Computed values

| Compound | Symmetry | Case | Method | Remark | Result |
|---|---|---|---|---|---|
| gaseous PtCl3⁻ | - | singlet, anion of: platinum trichloride | ωB97X-D3(BJ) | - | E_ZPE 0.088 eV |
| β-Si3N4 | P6_3/m, #176 | C substitutional on N, N(2c) site on the threefold axis, neutral charge state, 1 unpaired electron, defect concentration 1 × 10²⁰ cm⁻³ | PBEsol (partly with r2SCAN force constants) + T-matrix and Boltzmann transport | the same calculation in r2SCAN missed its lab check; leaves out scattering by the defect's spin or reorientation; this method makes the pure crystal's conductivity far too high | mean phonon-defect scattering rate at 2 THz (force-constant perturbation only) 0.13 ns⁻¹; mean phonon-defect scattering rate at 3 THz (force-constant perturbation only) 1.0 ns⁻¹; mean phonon-defect scattering rate at 4 THz (force-constant perturbation only) 1.7 ns⁻¹; mean phonon-defect scattering rate at 6 THz (force-constant perturbation only) 23 ns⁻¹; mean phonon-defect scattering rate at 8 THz (force-constant perturbation only) 38 ns⁻¹; mean phonon-defect scattering rate at 12 THz (force-constant perturbation only) 28 ns⁻¹ |